Simulation summary

| crystal | case | functional | remark | result |
|---|---|---|---|---|
| Hf(NMe2)4 adsorbed on bare diamond(100), with symmetric dimers (2×1) | coverage 0.99 per nm², intact | r²SCAN+rVV10 | partly dissociated, with a bond stretched by over 18%; at best metastable, as a reacted form is lower in r2SCAN+rVV10 | surface distortion energy 1.34 eV; distortion energy of the adsorbate, E_dist,ads 2.92 eV; adsorbate-surface interaction energy relative to the deformed fragments -7.48 eV; nonlocal dispersion component of E_ads -1.26 eV |
| SiH2Cl2 adsorption on fluorinated bixbyite In2O3(111), F coverage 10.1 nm⁻² | coverage 0.56 per nm², intact | r²SCAN+rVV10 | one of several forms of this termination; at best metastable, as a reacted form is lower in r2SCAN+rVV10 | surface distortion energy 0.56 eV; distortion energy of the adsorbate, E_dist,ads 0.72 eV; adsorbate-surface interaction energy relative to the deformed fragments -2.03 eV; nonlocal dispersion component of E_ads -0.35 eV; ΔZPE_ads 0.04 eV; maximum adsorbate vibrational wavenumber (harmonic approximation) 2295 1/cm |
| C2H4 adsorbed on Ge(100)-(2×1), with one H on each dimer atom | coverage 0.78 per nm², intact | r²SCAN+rVV10 | at best metastable, as a reacted form is lower in r2SCAN+rVV10 | surface distortion energy 0.00 eV; distortion energy of the adsorbate, E_dist,ads 0.00 eV; adsorbate-surface interaction energy relative to the deformed fragments -0.17 eV; nonlocal dispersion component of E_ads -0.13 eV; ΔZPE_ads 0.02 eV; maximum adsorbate vibrational wavenumber (harmonic approximation) 3219 1/cm |
| SiHCl3 adsorbed on fluorinated rutile TiO2(110), with 5.2 terminal F and 5.2 bridging F per nm² | coverage 0.87 per nm², intact | r²SCAN+rVV10 | the surface is metastable, as it has a lower form; at best metastable, as a reacted form is lower in r2SCAN+rVV10 | surface distortion energy 0.01 eV; distortion energy of the adsorbate, E_dist,ads 0.00 eV; adsorbate-surface interaction energy relative to the deformed fragments -0.38 eV; nonlocal dispersion component of E_ads -0.28 eV; ΔZPE_ads 0.01 eV; maximum adsorbate vibrational wavenumber (harmonic approximation) 2301 1/cm |
| SiH3(NiPr2) precursor or reactant on an unpassivated monoclinic HfO2(001) surface | coverage 0.95 per nm², intact | r²SCAN+rVV10 | the surface is metastable, as it has a lower form; at best metastable, as a reacted form is lower in r2SCAN+rVV10; a bond of the surface opens | surface distortion energy 1.32 eV; distortion energy of the adsorbate, E_dist,ads 2.28 eV; adsorbate-surface interaction energy relative to the deformed fragments -5.89 eV; nonlocal dispersion component of E_ads -0.55 eV |
| W(CO)6 adsorbed on hydroxylated β-Ga2O3(010) with 5.8 terminal OH and 5.8 bridging OH per nm² | coverage 0.73 per nm², intact | r²SCAN+rVV10 | - | surface distortion energy 0.09 eV; distortion energy of the adsorbate, E_dist,ads 0.02 eV; adsorbate-surface interaction energy relative to the deformed fragments -0.89 eV; nonlocal dispersion component of E_ads -0.52 eV |
| freestanding WS2 monolayer with adsorbed C2H4 | coverage 0.72 per nm², intact | r²SCAN+rVV10 | - | surface distortion energy 0.00 eV; distortion energy of the adsorbate, E_dist,ads 0.00 eV; adsorbate-surface interaction energy relative to the deformed fragments -0.19 eV; nonlocal dispersion component of E_ads -0.14 eV; ΔZPE_ads 0.02 eV; maximum adsorbate vibrational wavenumber (harmonic approximation) 3216 1/cm |